## Ca3PtAu (No. 14)
DFT (r2SCAN) results
average Bader volume of Ca: 16.0 Å³
average Bader volume of Pt: 41.4 Å³
average Bader volume of Au: 45.3 Å³

## Ti3Cu (No. 123)
DFT (r2SCAN) results
R(450 nm): 55 %
R(550 nm): 53 %
R(633 nm): 65 %
R(650 nm): 67 %

## V2PtN (No. 166)
DFT (r2SCAN) results
average Bader volume of V: 8.7 Å³
average Bader volume of Pt: 19.8 Å³
average Bader volume of N: 9.4 Å³

## Hf2Co3Ru (R-3m)
DFT (r2SCAN) results
Ru NQCC (absolute value): 86.1 MHz
frequency of the uppermost Ru NQR line: 25.8 MHz
electric field gradient Vzz at Co: -5.45 ×10²¹ V/m²
EFG asymmetry parameter η at the Co site: 0.12
Co NQCC (absolute value): 55.3 MHz
frequency of the uppermost Co NQR line: 11.8 MHz

## CuAg3Zn12 (No. 123)
DFT (r2SCAN) results
remark: metallic, and in good metals electrons carry most of the heat
Pugh's ductility index (B/G): 3.40
speed of sound (longitudinal): 4.09 km/s
transverse sound velocity: 1.88 km/s
average sound velocity: 2.12 km/s
ΘD: 259 K
minimum phonon thermal conductivity: 0.74 W/m·K

## Ca3NiPt8 (No. 166)
DFT (r2SCAN) results
real relative permittivity (n² − k²) at 633 nm: -11
imaginary permittivity ε″ at 633 nm: 21

## Mo5CrGa2 (No. 115)
DFT (r2SCAN) results
Im ε_inter at ħω = 0.5 eV: 94
Im ε_inter at ħω = 0.75 eV: 61
Im ε_inter at ħω = 1 eV: 47
Im ε_inter at ħω = 1.25 eV: 39
Im ε_inter at ħω = 1.5 eV: 39
Im ε_inter at ħω = 2 eV: 35

## Ir2InAl (No. 123)
DFT (r2SCAN) results
electron occupation of the 3p subshell per aluminum atom: 2.1
Al 3p-band center vs. EF (occupied states): -4.81 eV

## Mg2IrIn (No. 123), 193Ir Mössbauer resonance
DFT (r2SCAN) results
isomeric shift of iridium referred to Ir metal: -0.20 mm/s

## Ba3GeSe5 (No. 62)
r2SCAN+rVV10 shifted to the HSE06 gap results
calculated absorption onset energy minus bandgap: 0.22 eV
direct-transition absorption onset at α = 10 × 10⁴ cm⁻¹: 3.05 eV
589 nm absorption coefficient due to k-conserving transitions: 0.00 per μm
ideal solar cell efficiency for a 0.5 μm thick absorber with direct absorption only: 10.4 %

## Rb2AgPu3O12 (No. 166)
r2SCAN+U results
calculated electronic band gap: 1.2 eV

## Ni2ZnGe (Fm-3m)
DFT (r2SCAN) results
Ni-3d N(EF) per eV per Ni atom: 0.54
Zn-3d N(EF) per eV per Zn atom: 0.013
Ge-4s N(EF) per eV per Ge atom: 0.066
Ge-4p N(EF) per eV per Ge atom: 0.37

## TlCuScCl6 (No. 5)
r2SCAN+rVV10 results
hull distance: 38 meV atom⁻¹
cohesive energy (E_coh): 3.70 eV atom⁻¹
mass per unit volume: 3.59 g/cc
formation energy E_f calculated with spin–orbit coupling (SOC): -1.612 eV atom⁻¹

## T′-Sm2CuO4 (No. 139)
DFT (r2SCAN) results
AFM transition temperature TN with 4f local moments omitted: 157 K
molecular-field ordering temperature without the contribution of the 4f moments: 357 K
paramagnetic Curie temperature θp with 4f moments omitted: -334 K
magnon bandwidth W: 520 meV
spin-wave velocity vsw (maximum): 140 km/s

## LiAgPd2F8 (No. 65)
DFT (r2SCAN) results
electron occupation of the 4d subshell per silver atom: 9.7
silver 4d band centre (filled states only, valence band top at zero): -1.31 eV
electron occupation of the 4d subshell per palladium atom: 8.0
palladium 4d band centre (filled states only, valence band top at zero): -3.31 eV
electron occupation of the 2p subshell per fluorine atom: 5.6
fluorine 2p band centre (filled states only, valence band top at zero): -4.58 eV

## La2Ag2Sn3 (No. 63)
DFT (r2SCAN) results
optical absorption per unit volume of a small spherical particle in water between 400 and 700 nm: 13 μm²/μm³
optical absorption per unit volume of a small spherical particle in water between 700 and 1350 nm: 4.9 μm²/μm³

## Ba2ScO3Br (P4/nmm)
DFT (r2SCAN) results
elastic tensor component C11: 128 GPa
elastic tensor component C12: 60.2 GPa
elastic tensor component C13: 31.1 GPa
elastic tensor component C33: 51.9 GPa
elastic tensor component C44: 30.3 GPa
elastic tensor component C66: 69.3 GPa

## CoAl2 (No. 189)
DFT (r2SCAN) results
electron occupation of the 3d subshell per cobalt atom: 8.1
Co 3d-band center vs. EF (occupied states): -1.69 eV
electron occupation of the 3p subshell per aluminum atom: 2.2
Al 3p-band center vs. EF (occupied states): -4.30 eV

## MgMnSn4 (No. 140)
DFT (r2SCAN) results
elastic tensor component C11: 97.4 GPa
elastic tensor component C12: 29.3 GPa
elastic tensor component C13: 29.0 GPa
elastic tensor component C33: 92.4 GPa
elastic tensor component C44: 21.9 GPa
elastic tensor component C66: 26.5 GPa

## Cd5(BO3)3Cl (No. 8)
DFT (r2SCAN) results
DOS effective mass md* of the conduction band: 0.37 m0
conduction-band effective DOS at room temperature: 5.7e+18 cm^-3
gap to the next-higher conduction band: 2.32 eV
valence-band hole effective mass: 6.2 m0
hole density-of-states effective mass: 9.8 m0
hole effective density of states (Nv) at room temperature: 7.7e+20 cm^-3

## Ti2NbZnN (No. 123)
DFT (r2SCAN) results
average volume per atom: 14 Å³ per atom

## MgZnO2 (No. 156)
DFT (r2SCAN) results
Zn NQCC (absolute value): 24.3 MHz
frequency of the uppermost Zn NQR line: 7.28 MHz

## Zr7Co3 (P63mc)
DFT (r2SCAN) results
mean Bader charge on zirconium atoms: 0.91 e
mean Bader charge on cobalt atoms: -2.11 e

## Sc2HfSi2 (No. 127)
DFT (r2SCAN) results
electron occupation of the 3d subshell per scandium atom: 1.9
Sc 3d-band center vs. EF (occupied states): -1.62 eV
electron occupation of the 5d subshell per hafnium atom: 3.0
Hf 5d-band center vs. EF (occupied states): -1.53 eV
electron occupation of the 3p subshell per silicon atom: 3.2
Si 3p-band center vs. EF (occupied states): -2.69 eV

## NiIr5Zn6 (No. 65)
DFT (r2SCAN) results
N(EF) with SOC: 0.55 per eV per atom
binding energy per atom relative to free atoms (SOC included): 3.96 eV atom⁻¹

## C4H20B6N2O14 (No. 2)
r2SCAN+rVV10 results
hull distance: 44 meV atom⁻¹
cohesive energy (E_coh): 4.86 eV atom⁻¹
mass per unit volume: 1.74 g/cc

## KAgCO3 (No. 73)
DFT (r2SCAN) results
hydrostatic pressure coefficient of the energy gap: 16.3 meV/GPa
calculated hydrostatic deformation potential of the gap (dE_g/dlnV): -0.59 eV
calculated direct-gap volume deformation potential aV: -0.74 eV
bulk modulus of elasticity: 36.5 GPa

## SrGa2Ge2 (No. 62)
DFT (r2SCAN) results
electron occupation of the 4p subshell per germanium atom: 3.1
Ge 4p-band center vs. EF (occupied states): -3.26 eV

## LaAu2Si2 (No. 139)
DFT (r2SCAN) results
elastic shear modulus: 55.1 GPa
Young's modulus E: 143 GPa
Poisson's ratio ν: 0.30
mass per unit volume: 9.98 g/cc
bulk modulus of elasticity: 116 GPa
elastic anisotropy index Aᵁ: 0.47

## Ni8Si (I4/mmm)
DFT (r2SCAN) results
nearest-neighbour Ni–Ni distance: 2.42 Å
distance between the nearest nickel and silicon atoms: 2.44 Å

## Sr2Sb2S5 (No. 46)
r2SCAN+rVV10 shifted to the HSE06 gap results
long-wavelength refractive index: 2.83
optical dielectric constant: 8.02
refractive index at a wavelength of 589 nm: 3.42
long-wavelength birefringence: 0.145
double refraction for 589 nm light: 0.479
direct-transition absorption onset at α = 1 × 10⁴ cm⁻¹: 1.34 eV

## MgPdAl (No. 62)
DFT (r2SCAN) results
average volume per atom: 17 Å³ per atom